Simulation summary

PET-OMAD-S+D3(BJ) (machine-learned potential) predicts that SnHf₄S₇Se₃ in P3m1, No. 156 has a lowest zone-center optical phonon frequency (negative if imaginary) of 17.26 1/cm.
DFT (r2SCAN) gives the magnesium mercury tin phosphide MgHgSn₂P₄ in I4̄, No. 82 a CBM effective mass of 0.09 m_0.
DFT (PBEsol) predicts that the Cr-Fe-Cu compound CrFe₅Cu₂ in I4/mmm, No. 139 (remark: doubtful) has a mean atomic volume of 10.8 Å^3/atom.
DFT (r2SCAN) gives the Mg-Ga compound Mg₂Ga in P6̄2m, No. 189 an electronic density of states near the Fermi level (within about 0.2 eV) of 0.291 states/eV per atom and an energy difference ΔE with respect to the P6̄2c phase of -3.48 meV per atom.